1. clean InAs(001)-β2(2×4), reaction Zn(C2H5)2(g) → ZnC2H5* + C2H5* (dissociative adsorption) at the two atoms of one dimer (bare As and bare As), the dimer is a top one, 2.96 nm² cell: r²SCAN+rVV10 (remark: not checked against measurements) adsorption energy before reaction (negative if bound) -0.76 eV, reaction energy (from the separated reactants to the product) -1.53 eV
2. HfO2 (Pca21), Si on Hf's site next to a vacancy of O, charge -3, spin 1/2, on the O site with 3 Hf at a mean 2.10 Å, about C1 symmetry, nucleus: O with 4 Hf at 2.14 to 2.23 Å, 3.47 Å from the atom with the most spin: r²SCAN on HSE06 geometries (remark: the electron may be partly the host's own) quadrupole coupling eQVzz/h of ¹⁷O 1.26 MHz, net spin on the atom (in its Voronoi cell) 0.061 electrons
3. BP (F-43m) with 6.25% of the P atoms replaced by Ge (2.7×10²¹ cm⁻³), periodic array of neutral dopants, at the undoped r2SCAN lattice, no spin-orbit coupling: TASK on r²SCAN geometries (remark: not checked against measurements) band velocity relative to the undoped band's (corrected for the array's band folding, at the Fermi surface) 0.98, spectral weight kept by the unfolded band (at the Fermi surface) 78 %, share of the band on Ge (at the Fermi surface) 11 %, share of the band on the replaced atom before doping (at the Fermi surface) 3.7 %
4. rhombohedral LaAlO3 (R-3c), Sn on Al's site, charge -1, atom: Al with 6 O at 1.79 to 1.94 Å, 3.7 Å from the defect: HSE06 ΔSCF on r²SCAN geometries (remark: such values missed their lab check, which had only other elements) core-level Al 2p binding-energy shift (relative to the perfect crystal) -0.43 eV
5. amorphous phase of In-Ga-Zn-O with 2:1:3 cation stoichiometry, O atom (bonded to 2 In and 1 Zn at 1.97 to 2.18 Å), defect-free, quenched sample 5: r2SCAN (remark: such values missed their lab check; a learned potential made the glass) quadrupole coupling C_Q of ¹⁷O 3.37 MHz, field-gradient asymmetry η 0.61
6. ferroelectric o-phase (Pca21) ZrO<sub>2</sub> (111) layer between two grounded Ru (0001) contacts, 6 cation planes thick, hcp Ru strained to fit the film, abrupt single-domain model, polarization counted from cubic fluorite, with 1/2 O added for each outermost cation at its top interface, polarized toward the top interface: PBEsol on r²SCAN+rVV10 geometries (remark: not checked against measurements) out-of-plane electric field in the film (negative if it opposes the polarization) 3.1 MV/cm
7. monoclinic ZrO<sub>2</sub>, N<sub>O</sub>-Si<sub>Zr</sub> pair, charge +2, spin 1/2, on the O site with 3 Zr at a mean 2.09 Å, about C1 symmetry, nucleus: O with 3 Zr at 2.05 to 2.15 Å, 2.69 Å from the atom with the most spin: HSE06 (remark: the sign means little, as η is near 1) quadrupole coupling eQVzz/h of ¹⁷O 0.88 MHz, field-gradient asymmetry η 0.92
8. gaseous Ti(OMe)4(NHMe2), name: (dimethylamine)tetramethoxotitanium: ωB97M-V//ωB97X-D3(BJ) (remark: not checked against measurements; DFT may falsely share the charge between the ion's pieces) adiabatic ionization energy (the cation is in loosely held pieces) 7.54 eV
9. amorphous ternary oxide containing gallium and zinc in a mole ratio of 1 to 5, Zn atom (bonded to 4 O; to 5 O without the defect; 2.21 Å from the defect) at an O vacancy holding two H (charge 0; as two H on metals; the missing O was bonded to 1 Ga and 3 Zn; nearest metals Ga at 1.6 Å, Zn at 2.1 Å, Zn at 2.2 Å, Zn at 3.0 Å and Zn at 3.5 Å): r2SCAN (remark: such values missed their lab check; a learned potential made the glass; includes a lasting rearrangement of the glass) quadrupole coupling C_Q of ⁶⁷Zn -36.8 MHz, field-gradient asymmetry η 0.36
10. interstitial H in amorphous In-Ga-Zn-O with an In:Ga:Zn atomic ratio of 5:1:3, 168-atom sample no. 6: HISS + transition-state theory with r²SCAN prefactors (remark: a learned potential made the glass; the activation energy is too high, to judge by measurements) log10 of the diffusivity's Arrhenius prefactor in cm²/s (charge +1, 100 to 400 °C) 0.3
11. fluorinated α-Al2O3(0001), with 10.2 F per nm², top Al atom (originally bonded to 3 F and 3 O) carrying 2 NMe3, in a rebuilt form of the surface, 1.37 nm² cell: r²SCAN+rVV10 (remark: a state may be metastable; the surface has many rebuilt forms, and lower ones may exist) Bader charge of the Al atom 2.57 e, total Bader charge of the ligands 0.16 e, outward displacement of the Al atom 2.64 Å, length of the Al atom's shortest bond to the surface 1.70 Å, number of the Al atom's remaining bonds to the surface 1
12. reaction RhO(Cp)* → Rh(Cp)* + O* on Rh(100): RPBE//rev-vdW-DF2 (remark: this method puts whole depositions too far uphill; a bond is so stretched that an adsorbate may be little more than its pieces) reaction energy (each species adsorbed separately) -0.52 eV
13. Si on Hf's site near the interface of HfO2 on Si(001), 6.2 Å into the amorphous HfO2 from interface 2, the lower (001) face of Si against HfO2, at a site bonded to 6 O: TASK (remark: one site in one model; shallow levels aren't counted; includes a wider rearrangement of the stack) stable charge across the gap of Si 0.00 e
14. gas-phase proton-transfer reaction HfHF<sub>3</sub> + H<sub>2</sub> → HfH<sub>2</sub>F<sub>2</sub> + HF: ωB97X-D3(BJ) reaction entropy at 298 K and 1 bar 24.0 J/(mol K), zero-point contribution to the reaction enthalpy 8.3 kJ/mol
15. polar orthorhombic (Pca21) Hf<sub>0.5</sub>Zr<sub>0.5</sub>O<sub>2</sub> with Mg on 6.25% of the cation sites and compensating vacancies on 3.12% of the O sites, (001) film at +2% biaxial strain, one quasi-random Hf15Zr15Mg2O62 cell, uniform polarization reversal through the tetragonal structure: r²SCAN+rVV10 (remark: not checked against measurements; the tetragonal structure is distorted) switching barrier 32.1 meV per formula unit, energy of the reversed state relative to the start, with the dopants left in place 2.9 meV per formula unit, spontaneous polarization (half the charge switched along c) 39.9 μC/cm²
16. ordered In<sub>0.75</sub>Al<sub>0.25</sub>As (P-43m), point defect Nb<sub>In</sub>, an ordered alloy: DD-RSH-CAM (remark: spin-orbit coupling matters here, and is left out; less sure for a partly filled d or f shell; a charge may not be stable) transition level above valence band (+2/+1) 0.02 eV, transition level below conduction band (+2/+1) 1.13 eV
17. Cl* + NH<sub>3</sub>* → HCl* + NH<sub>2</sub>* on Al-terminated NiAl(100): RPBE//rev-vdW-DF2 (remark: a lower minimum lies just before the saddle; a reactant or product has no intact minimum) activation barrier from the separately adsorbed reactants 1.82 eV
18. rearranged bare (0001)-oriented beta-Si<sub>3</sub>N<sub>4</sub> surface after adsorbing 2.7 × 10¹⁴ Cl atoms/cm², reaction 1/2 Cl2(g) → Cl(surface), 1.50 nm² cell: r²SCAN+rVV10 (remark: not checked against measurements; a rebuilt layer, which a real surface needn't reach; its edge-sharing tetrahedra may be unusually reactive) mean reaction energy (from zero up to this coverage) -2.35 eV
19. amorphous In-Ga-Zn oxide (In:Ga:Zn = 1:1:2), In atom (with a share of the trapped electrons; neighbours O at 2.11, 2.12, 2.25 and 2.44 Å; nearest metal Ga at 2.67 Å; 4.56 Å from the defect) at interstitial H (charge -1; as a hydroxyl; nearest metals Zn at 2.5 Å, Zn at 2.6 Å, Zn at 2.6 Å, Zn at 2.6 Å and In at 2.7 Å): HSE06 on r²SCAN geometries (remark: such values missed their lab check, which had only other elements; a learned potential made the glass; it may ionize in a larger cell; metals trap two of the electrons, and in HSE06 such forms are almost never as stable as charge +1; includes a lasting rearrangement of the glass) quadrupole coupling C_Q of ¹¹⁵In 348 MHz, field-gradient asymmetry η 0.44
20. the aqueous cleavage of the Y-O bond of Y(OH)2(H2O)-OSi(OH)3 (a cluster model of a silicate of Y) by H3PO4, 3 further explicit waters, etchant at 1 mol/L, a path on which the metal first binds the new group: r²SCAN-D4/SMD//B3LYP-D4 (remark: this method missed its lab check; the change with temperature is unreliable; the metal has fewer neighbors than in many solids, so may react far more easily than its film; the metal may hold too few waters; ωB97M-V's barriers on metals are below measured ones; forms with a further bridge, which can be much lower, were left out) log10 of the Eyring rate per bond in s⁻¹ (80 °C, 1 mol/L of etchant) 6.9, log10 of the Eyring rate per bond in s⁻¹ (160 °C, 1 mol/L of etchant) 8.0
21. cubic diamond (C), point defect Ag<sub>C</sub>, net spin 2 μB at charge +1 and 3 μB at charge 0: DD-r²SCAN (remark: the spin is unsure; such values missed their lab check) relaxation energy (charge +1, from the geometry of charge 0) 0.16 eV, Huang Rhys factor (charge +1, from the geometry of charge 0) 4.5, effective phonon energy (charge +1, along the +1/0 configuration coordinate) 37 meV, relaxation energy (charge 0, from the geometry of charge +1) 0.15 eV, Huang Rhys factor (charge 0, from the geometry of charge +1) 4.4, effective phonon energy (charge 0, along the +1/0 configuration coordinate) 34 meV
22. diamond-cubic Ge, point defect Ta<sub>Ge</sub>, charge +1, Ta relaxed off the site, like an interstitial beside a vacancy, no free-carrier scattering, 1e20 defects/cm³: PBEsol (partly with r²SCAN force constants) + T-matrix and Boltzmann transport (remark: the same calculation in r2SCAN missed its lab check on dopants that give free carriers; from a small supercell, whose images affect the defect strongly; the host's gap nearly or wholly closes in this functional; the force constants are rough; sensitive to a small gap between the defect's levels) reduction of the lattice thermal conductivity at 300 K 61 %, added thermal resistivity at 300 K 32 m K/kW
23. amorphous In-Ga-Zn oxide (In:Ga:Zn = 2:1:1), In atom (with a share of the trapped electrons; neighbours O at 2.13, 2.19, 2.20, 2.27 and 2.37 Å; nearest metal In at 2.87 Å; 1.84 Å from the defect) at an O vacancy with one H 2.6 Å away (charge -1; as H on metal; the missing O was bonded to 3 In; the metals nearest to the vacant site are In at 1.7 Å, In at 1.8 Å, In at 2.3 Å, In at 3.1 Å and Ga at 3.4 Å): r2SCAN (remark: a learned potential made the glass; it may ionize in a larger cell; metals trap two of the electrons, and in HSE06 such forms are almost never as stable as charge +1) gain of s electrons in the atom's sphere (relative to the same atom without the defect) 0.06
24. wurtzite GaN (P63mc), Sn on Ga's site next to a vacancy of N, in its lowest form at each charge: DD-r²SCAN (remark: not checked against measurements) relaxation volume (charge +2, Fermi level at the valence band top) 6.7 Å³, relaxation volume (charge +2, Fermi level at the conduction band bottom) 18.8 Å³, slope of the formation energy with tensile biaxial strain in the (001) plane (charge +2, Fermi level at the valence band top) -171 meV/%, slope of the formation energy with tensile strain under uniaxial stress along [100] (charge +2, Fermi level at the valence band top, minimum over orientations) -82 meV/%, slope of the formation energy with tensile strain under uniaxial stress along [100] (charge +2, Fermi level at the valence band top, maximum over orientations) -45 meV/%
25. zinc-blende BN, point defect Br<sub>N</sub>: DD-RSH-CAM distance from the Br atom to its nearest neighbour, B (charge +2) 1.90 Å, displacement of the Br atom from the lattice site (charge +2) 0.00 Å, distance from the Br atom to its nearest neighbour, B (charge +1) 1.89 Å, displacement of the Br atom from the lattice site (charge +1) 0.05 Å, distance from the Br atom to its nearest neighbour, B (charge 0) 1.89 Å, displacement of the Br atom from the lattice site (charge 0) 0.07 Å
26. zinc-blende GaP, Mg<sub>Ga</sub>-O<sub>P</sub> pair, charge -1, spin 1/2, about Cs symmetry, nucleus: Ga with 4 P at 2.35 to 2.36 Å, 3.87 Å from the atom with the most spin, mean of 2 alike: r²SCAN on HSE06 geometries (remark: the isotropic part lacks core polarization; in a test radical the isotropic part was over 25% off the all-electron value) isotropic ⁶⁹Ga hyperfine coupling a 141 MHz, axial ⁶⁹Ga hyperfine coupling b (A∥ = a + 2b) 6.48 MHz
27. SiO<sub>2</sub> on (001)-oriented Si<sub>0.5</sub>Ge<sub>0.5</sub> strained to match the silicon lattice, Si atom (bonded to 3 O at 1.64 to 1.65 Å and 1 Si at 2.63 Å; 1.3 Å from the defect's centre; 3.1 Å into the amorphous SiO2 from the interface) at an O vacancy (charge 0; 3.0 Å into the amorphous SiO2 from the interface) in a stack: HSE06 ΔSCF (remark: atoms' shifts narrowly missed their lab check; one small model of the interface; the alloy is an ordered stand-in; the frozen core made Si's shifts 12% too large in test molecules) core-level Si 2p binding-energy shift (relative to the same atom without the defect) -0.68 eV
28. clean Ti(0001) surface, Cl atom (in Cl4W; bonded to W, and to 2 Ti of the surface; one of 4 alike) of the adsorbed product of the step WCl5 → WCl4* + Cl*, coverage 0.84 per nm²: PBEsol ΔSCF on r²SCAN+rVV10 geometries (remark: its lab check passed, but had no case like this; the product may have lower forms) core-level Cl 2p3/2 binding energy (from the Fermi level, calibrated to one measured line) 199.77 eV
29. (0001) face of hexagonal-phase La<sub>2</sub>O<sub>3</sub> after hydroxylation, with OH at an areal density of 10.0 nm⁻², N atom (in C6H19N3OTa; bonded to 2 C and Ta; accepting an H bond from O; one of 2 alike) of the adsorbed product of the step O-Ta(NMe2)4* + H2O → O-Ta(NMe2)3(OH)* + HNMe2 (earlier: Ta(NMe2)5 binds at O-H and loses NMe2 as HNMe2), coverage 0.83 per nm²: r²SCAN ΔSCF on r²SCAN+rVV10 geometries (remark: not checked against measurements; one of several forms of this termination; the surface is metastable, as it has a lower form; the product may have lower forms; a little less sure, as it converged slowly) core-level N 1s binding-energy shift (relative to N bonded to 2 C and Ta in gaseous Ta(NMe2)5, a mean over 5 such atoms) -1.51 eV, final-state (screening) part of the N 1s shift (relative to N bonded to 2 C and Ta in gaseous Ta(NMe2)5, a mean over 5 such atoms) -0.75 eV
30. alpha-cristobalite SiO<sub>2</sub> (101) surface carrying 4.9 × 10¹⁴ single silanols/cm², band of the bend of OH bonded to Hf and Si (one mode per cell) at the reacting site after the step O-HfBr3* + H2O → O-HfBr2(OH)* + HBr (earlier: HfBr4 binds at O-H and loses Br as HBr), 1.6 nm² cell: r²SCAN+rVV10 (remark: the product may have lower forms) share of the named motion in the band 79 %
31. CH adsorbates on θ-CuAl<sub>2</sub>(101) with Al/Cu termination, 1.41 nm² cell: optB88-vdW//rev-vdW-DF2 (remark: not checked against measurements; the surface itself rearranges; may be far too high, as forms that rebuild the surface were set aside) mean formation energy per adsorbate (8.5 per nm², against CH4(g) and H2(g)) 1.51 eV, mean formation energy per adsorbate (9.2 per nm², against CH4(g) and H2(g)) 1.53 eV
32. reactant complex of the gas-phase oxygen transfer Ru(CH3)Cp(CO) + N2O → RuO(CH3)Cp(CO) + N2, singlet: ωB97X-D3(BJ) entropy at 298 K and 1 bar relative to the separated reactants -146.4 J/(mol K), total Hirshfeld charge on the first reactant's atoms -0.13 e